Cd1 N2 Si1 in I$\bar{4}$2d, no. 122, biaxial ε$_∥$ = +1.2%, (001) plane
functional: GLLB-SC
calculated minimum direct band gap: 3.445 eV

Sr10N4SeS3 in P1, -3% biaxial strain in the (010) plane, other dimensions held
functional: HSE03
calculated minimum direct band gap: 1.634 eV
harmonic mean of the directional hole effective masses: 1.890 m₀
E$_{strained}$ − E$_{unstrained}$: 19.07 meV per atom
mean in-plane stress σ$_∥$ (positive = tensile): -4.255 GPa

Br2 Cl1 Cs2 I1 Pt1 in Pm, no. 6
functional: RS-DDH
calculated minimum direct band gap: 4.414 eV

C20H14S2 in P21/c
functional: DD-RSH-CAM
calculated minimum direct band gap: 2.776 eV

COSe in R3m, at 4 GPa
functional: r2SCAN+D3(BJ)
calculated minimum direct band gap: 3.807 eV

Ag1 Ba1 N1 in C2/c, no. 15
functional: HSE06 hybrid DFT
calculated minimum direct band gap: 1.200 eV

Ag3 Cd2 F7 in I4/mmm, no. 139, under an applied pressure of 16 GPa
functional: HSE06 hybrid DFT
calculated minimum direct band gap: 2.693 eV

Ni1 Pt2 Si3 Zr3 in P3m1, no. 156
functional: HSE06 hybrid DFT
calculated minimum direct band gap: 1.840 eV
harmonic mean of the directional hole effective masses: 0.514 m₀